r²SCAN predicts that KTl2InBr4 (P2/m) (-0.8% biaxial strain in the (100) plane) has a computed smallest direct gap of 2.102 eV.
HSE gives TiNbRu4Rh2Al4 (C2/m) an incompressibility of 235 GPa.